Computed values

An As atom (bonded to 2 Ga at 2.43 to 2.48 Å and 1 Al at 2.65 Å; 0.0 Å from the defect's centre; 0.5 Å into the GaAs from the interface) at an As dangling bond (backed by two Ga) (charge -1; 0.5 Å into the GaAs from the interface) in a stack of Al2O3 on GaAs(001) (As-term.) was studied in HSE06 (remark: one small model of the interface), where its q_IAO(As) in the ground state equals -0.34 e.